DFT results

At the rev-vdW-DF2 level, AlH(CH3)2Cl adsorbed on Al/Ni-terminated NiAl(110) (remark: some starts fell apart, so it may be short-lived) shows a nearest surface Al distance from adsorbate Cl of 2.42 angstrom, a nearest surface Al distance from adsorbate H of 1.72 angstrom, a d_Al–C of the adsorbed species of 1.96 angstrom, a d_Al–Cl of the adsorbed species of 2.32 angstrom and a d_Al–H of the adsorbed species of 1.72 angstrom.
At the r²SCAN+rVV10 level, WOCl4(ads) on bare α-phase Al2O3(0001) (coverage 0.73 × 10¹⁴ cm⁻², molecular state) (remark: partly dissociated, with a bond stretched by over 18%; at best metastable, as a reacted form is lower in r2SCAN+rVV10; a bond of the surface opens) shows a minimum Cl-Al distance between adsorbate Cl and surface Al of 2.21 angstrom, a minimum O-Al distance between adsorbate O and surface Al of 1.91 angstrom, a minimum W-O distance between adsorbate W and surface O of 1.81 angstrom, a maximum change in W–Cl bond length upon adsorption of 0.480 angstrom and a maximum change in W–O bond length upon adsorption of 0.068 angstrom.